First-principles data

Calculations on the gas-phase oxidative addition Rh(Me-amd)(CO) + NH3 → RhH(Me-amd)(NH2)(CO) (Me-amd: N,N'-dimethylacetamidinate) with ωB97M-V//ωB97X-D3(BJ) (remark: this method missed its lab check on activation energies) yield a ΔH‡(298 K) relative to separated reactants on the singlet surface of 9.6 kJ/mol.
With RPBE//PBE0-D3(BJ), we obtain for the gas-phase reaction Al(C2H5)2(CH3O) → AlH(C2H5)2 + HCHO (remark: the same calculation in ωB97M-V missed its lab check on main-group barriers; the saddle lies below the separated products) an activation enthalpy ΔH‡ at 298 K, one step of 171.0 kJ/mol.
With optB88-vdW//PBE0-D3(BJ), we obtain for the gas-phase reaction SiH3N(C(CH3)(NCH3))(CH3) → HMe-amd + SiH2 (HMe-amd: N,N'-dimethylacetamidine) (remark: the same calculation in ωB97M-V missed its lab check on main-group barriers; the saddle lies below the separated products) an activation enthalpy ΔH‡ at 298 K, one step of 121.7 kJ/mol.
With ωB97M-V//ωB97X-D3(BJ), we obtain for the gas-phase reaction MoCl5 + SiF(OH)(OSiH3)2 → Mo(OSiF(OSiH3)2)Cl4 + HCl (second reactant: a molecular model of a silanol beside a fluoride; surface modeled: silica) (remark: not checked against measurements) an activation enthalpy at 298 K relative to the separated reactants on the doublet surface of 0.1 kJ/mol.
With PBE0-D3(BJ)//ωB97X-D3(BJ), we obtain for the protonolysis reaction Co(CH2CHCH2)(CO)3(g) + HCl(g) → CoCl(CO)3(g) + CH3CHCH2(g) (remark: the same calculation in ωB97M-V missed its lab check on activation energies) an activation enthalpy at 298 K relative to the separated reactants on the triplet surface of 65.9 kJ/mol.
Calculations on the bimolecular gas-phase exchange NbI5 + SiH2Cl2 → NbClI4 + SiH2ClI with PBE0-D3(BJ)//ωB97X-D3(BJ) (remark: not checked against measurements) yield a ΔH‡(298 K) relative to separated reactants on the singlet surface of 61.7 kJ/mol.
Calculations on the gas-phase addition pathway from CrO2Cl2 + H2 to Cr(OH)2Cl2 with PW6B95-D3(BJ)//ωB97X-D3(BJ) (remark: not checked against measurements) yield a ΔH‡(298 K) relative to separated reactants on the singlet surface of 123.1 kJ/mol.
Calculations on the gas-phase reaction Hdmap → CH3N(CH3)CH2CHCH2 + H2O (Hdmap: 1-dimethylamino-2-propanol) with optB88-vdW//PBE0-D3(BJ) (remark: the same calculation in ωB97M-V missed its lab check on main-group barriers) yield an activation enthalpy ΔH‡ at 298 K, one step of 244.0 kJ/mol.
With PBE0-D3(BJ), we obtain for the gas-phase reaction CH3N(CH3)CHO → HN(CH3)2 + CO (remark: the same calculation in ωB97M-V missed its lab check on main-group barriers) an activation enthalpy ΔH‡ at 298 K, one step of 339.1 kJ/mol and an activation entropy of an individual reaction step at 298 K and 1 bar of 13 J/(mol K).
With ωB97M-V//ωB97X-D3(BJ), we obtain for the gas-phase reaction Si(CH3)3(NHSi(CH3)3) + cyclo[OSiH2OSiH2OSiH2] → Si(CH3)3(NHSiH2OSiH2OSiH2OSi(CH3)3) (second reactant: a molecular model of a siloxane ring of three Si; surface modeled: silica) (remark: not checked against measurements) a ΔH‡(298 K) relative to separated reactants on the singlet surface of 99.6 kJ/mol.
With ωB97M-V//PBE0-D3(BJ), we obtain for the gas-phase reaction Si(NMe2)3(OEt) → SiH(NMe2)3 + MeCHO (remark: not checked against measurements) a ΔH‡_298K for a single step of 298.4 kJ/mol, a Gibbs free energy of activation at 298 K and 1 bar (one step) of 302 kJ/mol, a Gibbs free energy of activation at 500 K and 1 bar (one step) of 304 kJ/mol and a Gibbs free energy of activation at 700 K and 1 bar (one step) of 305 kJ/mol.
Calculations on the formation of W(SiF3)F5 from WF6 and SiF2 via gas-phase insertion with PW6B95-D3(BJ)//ωB97X-D3(BJ) (ωB97X-V for some structures) (remark: the same calculation in ωB97M-V missed its lab check on activation energies) yield a ΔH‡(298 K) relative to separated reactants on the singlet surface of 47.8 kJ/mol.